Task: estimate the HSE06 result for the F_O–W_Hf complex in ordered Hf0.5Zr0.5O2 in Pc (polar orthorhombic phase, Hf and Zr in alternate (001) planes, charge 0, spin 3/2, on the O site with 2 Hf and 1 Zr at a mean 2.11 Å, about C1 symmetry, nucleus: Zr with 7 O at 2.04 to 2.25 Å, 3.35 Å from the atom with the most spin) (remark: hardly checked against measurements for such a metal; the isotropic part is numerically unsure by about 3 MHz; the isotropic part lacks core polarization).
Answer: principal ⁹¹Zr hyperfine value (smallest in size) -5.77 MHz, principal ⁹¹Zr hyperfine value (middle in size) -6.45 MHz and principal ⁹¹Zr hyperfine value (largest in size) -6.92 MHz

Q: What does PBEsol on r²SCAN+rVV10 geometries give for a freestanding (001)-oriented ZrO2 thin film 6 cation layers thick, cut from the ferroelectric orthorhombic Pca2_1 phase (P ∥ c, 1×2 supercell of area 53 Å², 2 OH⁻/H⁺ adsorbate pairs on the +/− polar faces, 1 Be on Zr sites plus 1 V_O, dopants in the first cation layer at the + face) (remark: not checked against measurements; includes a lasting rearrangement of the host; sensitive to the arrangement of H)?
A: The change on doping in the vacuum-level step (polarization's positive face minus polarization's negative face) is 0.17 eV.

Task: estimate the ωB97M-V/C-PCM//B3LYP-D4 result for hydrolytic Si–N scission by the acid H3O⁺(aq) in a Si(NH2)2(OH)-NHSiH3 cluster representing silicon nitride (microsolvated by 4 extra waters, 1 mol/L etchant, associative route) (remark: this method missed its lab check).
Answer: Gibbs energy of the reactant complex relative to the separated reactants (25 °C) -26.8 kJ/mol, Gibbs energy of the first transition state relative to the separated reactants (Si-O forms, 25 °C) -4.5 kJ/mol, Gibbs energy of the first intermediate relative to the separated reactants (adduct, 25 °C) -24.1 kJ/mol, Gibbs energy of the second intermediate relative to the separated reactants (adduct, 25 °C) -5.7 kJ/mol, Gibbs energy of the third intermediate relative to the separated reactants (adduct, 25 °C) -66.8 kJ/mol and Gibbs energy of the fourth transition state relative to the separated reactants (Si-O forms, 25 °C) -18.2 kJ/mol

Q: What does r2SCAN give for interstitial H in amorphous In-Hf-Zn-O with an In:Hf:Zn atomic ratio of 3:1:2 (realization no. 3 of the 145-atom cell, electron chemical potential at the CBM, atomic reference ½H2) (remark: a learned potential made the glass; not checked against measurements)?
A: The formation energy at the most stable site (charge +1) is -1.05 eV and the formation energy at the most stable site (charge -1, counting only the hydride at -1) is 0.60 eV.

Task: estimate the r2SCAN result for Si on Ga's site with added H near the interface of SiO2 on the polar faces of GaN (interface 1 (SiO2 on Ga-polar GaN(0001)), 3.3 Å into the GaN) (remark: one site in one model; this method missed its lab check).
Answer: N-H bond length (charge state +2) 1.018 Å, harmonic N-H stretch wavenumber (charge state +2) 3458 cm-1, anharmonic N-H stretch wavenumber (charge state +2) 3297 cm-1, harmonic N-D stretch wavenumber (charge state +2) 2527 cm-1 and anharmonic N-D stretch wavenumber (charge state +2) 2440 cm-1

Task: estimate the rev-vdW-DF2//r²SCAN+rVV10 result for the reaction 1/2 H2(g) → H(surface) on H adsorbed on clean Ir(111), coverage 15.7 nm⁻² (periodic surface cell, 0.76 nm² in area) (remark: r2SCAN+rVV10 missed its lab check).
Answer: mean reaction energy (from zero up to this coverage) -0.45 eV and mean reaction energy (from 11.8 per nm² up to this coverage) -0.43 eV

Task: estimate the HSE06 result for Si on B's site next to a vacancy of N in BN in F-43m (charge 0, spin 1, about C3v symmetry, nucleus: N with 4 B at 1.54 to 1.57 Å, 2.8 Å from the atom with the most spin, mean of 6 alike).
Answer: principal ¹⁴N hyperfine value (smallest in size) 4.41 MHz, principal ¹⁴N hyperfine value (middle in size) 4.62 MHz, principal ¹⁴N hyperfine value (largest in size) 8.10 MHz and core-polarization part of the isotropic ¹⁴N hyperfine coupling -0.91 MHz

Task: estimate the HSE06 on r²SCAN geometries result for an O atom (bonded to 1 Ga and 2 Zn; 3.44 Å from the defect) at interstitial H (charge -1; as a hydroxyl; nearest metals Zn at 2.4 Å, Zn at 2.4 Å, In at 2.6 Å, In at 2.7 Å and Ga at 3.1 Å) in a-InGaZnO (In:Ga:Zn = 5:1:6) (remark: such values missed their lab check; a learned potential made the glass; it may ionize in a larger cell; metals trap two of the electrons, and in HSE06 such forms are almost never as stable as charge +1).
Answer: quadrupole coupling C_Q of ¹⁷O 3.46 MHz

Task: estimate the DD-r²SCAN result for the V_Si–F_i complex in 4H-SiC (quasi-cubic Si site, spin moment 2 μB in charge state -1 and 1 μB in charge state -2) (remark: the spin is unsure; such values missed their lab check).
Answer: vertical emission energy if radiative (electron capture at charge -1) 0.40 eV, vertical photoionization energy (electron release from charge -2) 1.22 eV, vertical emission energy if radiative (hole capture at charge -2) 2.28 eV and vertical photoionization energy (hole release from charge -1) 3.10 eV

Task: estimate the rev-vdW-DF2 result for the band of the bend of OH bonded to Si (one mode per cell) at the reacting site before the step Hf-O-H* + InMe3 → Hf-O-InMe2* + CH4 (earlier: HfCl4 binds at O-H and loses Cl as HCl, then H2O replaces the grafted group's Cl with OH, releasing HCl (three times)) on (101) surface of α-cristobalite SiO2 with 4.9 Q³ silanols/nm² (computational cell 1.6 nm² in area) (remark: such values missed their lab check in r2SCAN+rVV10).
Answer: harmonic wavenumber 1073 cm-1

Q: What does RPBE//r²SCAN+rVV10 give for the reaction WCl5 → WCl4* + Cl* (dissociative adsorption) on clean Co(0001) (slab model with a 0.84 nm² lateral cell) (remark: r2SCAN+rVV10 missed its lab check on barriers; its electronic state is in doubt)?
A: The activation barrier (from the adsorbed state) is 0.12 eV and the reverse barrier is 0.17 eV.

Q: What does rev-vdW-DF2 on r²SCAN+rVV10 geometries give for the reaction Ga-O + NH3 → Ga-NH2 + H-O of one molecule with one Ga-O bond in InGaZnO4 (amorphous) (via the lowest-energy TS located among the bonds studied) (remark: barely checked against measurements; a learned potential made the glass; probably about 0.2 eV too low, to judge by coupled cluster on molecules; the search is unsure in glasses with a metal; includes the molecule's move from another atom, where it may react more easily)?
A: The activation barrier (from the molecule's lowest state beside the bond) is 1.03 eV.

Q: What does r²SCAN+rVV10 give for Ti_6 cluster on the clean RuAl(110) surface (no reaction with the surface) (remark: this method missed its lab check; the slab's magnetism may be an artefact)?
A: The energy of the heaped or upright form less the flat-lying form is 2.31 eV.

Q: What does r²SCAN ΔSCF give for an In atom (with a share of the trapped electrons; neighbours O at 2.02, 2.16 and 2.29 Å; nearest metal In at 2.89 Å; 2.79 Å from the defect) at interstitial H (charge -1; as a hydroxyl; nearest metals Zn at 2.6 Å, In at 2.6 Å, In at 2.7 Å, In at 2.8 Å and In at 2.8 Å) in amorphous InZnO_x (In/Zn = 5/1) (remark: not checked against measurements; a learned potential made the glass; it may ionize in a larger cell; metals trap two of the electrons, and in HSE06 such forms are almost never as stable as charge +1; includes a lasting rearrangement of the glass; without the cell's charged background, about 0.2 eV higher per unit of positive charge)?
A: The core-level In 3d binding-energy shift (relative to its element's mean in the defect-free film) is -0.26 eV.

Q: What does DD-PBE0 on HSE06 geometries give for an Al_Ge center in hexagonal GeO2 (charge 0, spin 1/2, about C1 symmetry, nucleus: O with 1 Al at 1.70 Å and 1 Ge at 1.71 Å, 2.77 Å from the atom with the most spin) (remark: HSE06, which gave the structure, may spread the hole too far)?
A: The isotropic ¹⁷O hyperfine coupling a is -1.27 MHz, the axial ¹⁷O hyperfine coupling b (A∥ = a + 2b) is -4.61 MHz, the quadrupole coupling eQVzz/h of ¹⁷O is -6.08 MHz and the net spin on the atom (in its Voronoi cell) is 0.024 electrons.

Task: estimate the HSE06 on r²SCAN geometries result for an O atom (bonded to 2 Ga and 1 Zn; 3.32 Å from the defect) at an O vacancy holding two H (charge 0; as two H on metals; the missing O was bonded to 3 Ga; nearest metals Ga at 1.7 Å, Ga at 1.9 Å, Ga at 2.1 Å, Zn at 2.9 Å and Ga at 3.0 Å) in amorphous GaZnO_x (Ga/Zn = 5/1) (remark: such values missed their lab check; a learned potential made the glass).
Answer: quadrupole coupling C_Q of ¹⁷O 5.06 MHz

Q: What does r²SCAN+rVV10 give for the etch reaction PdCl2(s) + 2 H2O(g) → Pd(OH)2(g) + 2 HCl(g) of solid PdCl2 in Pnnm?
A: The overall reaction energy per atom removed is 4.71 eV.

Q: What does r2SCAN give for hexagonal Ru in P63/mmc (under (0001)[2-1-10] shear, all other stress components relaxed)?
A: The shear modulus (at small strain) is 199 GPa.

Q: What does HSE06 on r²SCAN+rVV10 geometries give for Pca2₁ ZrO2 with 12.5% Sc on cation sites, compensated by vacancies on 3.12% of O sites ((111) film, 0% biaxial strain, Zr28Sc4O62 SQS cell, homogeneous polarization switching with polar and spacer layers interchanged) (remark: the polar phase is strongly distorted)?
A: The calculated band gap (at the transition state) is 5.25 eV.

Task: estimate the rev-vdW-DF2 result for the reaction Ti(N(CH3)2)3(Cp)* → Ti(N(CH3)2)2(Cp)* + N(CH3)2* on Si-terminated C54-TiSi2(111) precovered with 3.3 N(CH3)2 per nm² (1.82 nm² cell).
Answer: Ti-N distance in the transition state (breaking bond) 3.07 Å, magnitude of the transition state's imaginary frequency (rigid slab) 57 cm-1, net Bader charge on the adsorbate in the transition state -0.51 e and zero-point correction to the forward barrier 0.01 eV

Q: What does B3LYP-D4/C-PCM give for the second transition state in the aqueous oxidation of the Ge-Se bond of GeH2(OH)-SeGeH3 (a cluster model of GeSe) by H2O2 (3 further explicit waters, etchant at 1 mol/L, multistep oxidation; at this point: 2 H transfers)?
A: The Ge-Se distance (bond to the leaving group) is 2.524 Å and the magnitude of the imaginary frequency is 529 cm-1.

Q: What does r²SCAN with half a core hole give for an O atom (neighbours Zn at 1.90 Å (which has 4 O), Zn at 1.97 Å (4 O), Zn at 2.01 Å (4 O), In at 2.07 Å (5 O); 2.3 Å from the defect) at an O vacancy (charge +2; the missing O was bonded to 2 In and 2 Zn; nearest metals In at 2.2 Å, Zn at 2.3 Å, Zn at 2.5 Å, In at 2.7 Å and Zn at 2.9 Å) in amorphous InZnO_x (In/Zn = 1/1) (1 eV broadening, energies calibrated against the measured ZnO peak) (remark: such values missed their lab check; a learned potential made the glass; includes a lasting rearrangement of the glass)?
A: The onset of the O K-edge absorption (where the cross-section reaches 0.25 Mb) is 531.76 eV, the centroid of the O K-edge absorption (over 528 to 548 eV) is 539.03 eV, the peak energy of the O K-edge absorption (1st of 4 peaks) is 534.7 eV, the peak energy of the O K-edge absorption (2nd of 4 peaks) is 536.5 eV, the peak energy of the O K-edge absorption (3rd of 4 peaks) is 541.5 eV and the peak energy of the O K-edge absorption (4th of 4 peaks) is 546.1 eV.

Task: estimate the r2SCAN result for a Zn atom (bonded to 5 O; 3.76 Å from the defect) at an O vacancy holding one H (charge +1; as H on metal; the missing O was bonded to 1 In, 1 Ga and 2 Zn; nearest metals Ga at 1.9 Å, Zn at 2.3 Å, In at 2.5 Å, Zn at 2.6 Å and Ga at 3.2 Å) in a-InGaZnO (In:Ga:Zn = 3:2:1) (remark: such values missed their lab check; a learned potential made the glass; includes a lasting rearrangement of the glass).
Answer: quadrupole coupling C_Q of ⁶⁷Zn -8.1 MHz and field-gradient asymmetry η 0.71

Task: estimate the r²SCAN+rVV10 on rescaled r²SCAN geometries result for one Ar atom captured by the Si monovacancy in orthorhombic Si2 Zr1 in Cmcm (lowest-energy Si site, Ar coordinated by 12 Si and 4 Zr) (remark: not checked against measurements; includes the vacancy's move to another kind of site).
Answer: binding energy of interstitial Ar to the vacancy (positive if they attract, without zero-point energy) 3.69 eV and binding energy of interstitial Ar to the vacancy (positive if they attract, with zero-point energy from r2SCAN) 3.71 eV